DFT results

HfF4 (hafnium(IV) fluoride) (space group Fdd2); DFT-HSE06; calculated smallest direct gap: 9.180 eV
Co6Zn3Si2Ge (space group Cmmm); DFT-r2SCAN (remark: without LO-TO splitting); highest zone-center phonon: 378 cm-1
Sc3CoRuNi (space group I4/mmm); DFT-r2SCAN; formation energy: -0.5 eV/atom
RhCuAl2 (space group Fm-3m); optB88-vdW; volume: 14 Å³/atom
SnGe (space group Pmna), -1% uniaxial strain along [010]; DFT-HSE06 (remark: doubtful: the k-mesh, or the interpolation on it, may be too coarse); density of states within about 0.2 eV of the Fermi level: 0.033 states/eV per atom
SrBaAgBi (space group F-43m); SCAN; volume: 34 Å³/atom
La2YTi (space group Pmmm); DFT-r2SCAN; formation energy: 0.2 eV/atom
SrPdPt2O6 (space group Cmmm), (100) biaxial strain, ε = +3%; DFT-r2SCAN; lowest optical phonon at the zone centre (negative if imaginary): 106.5 cm⁻¹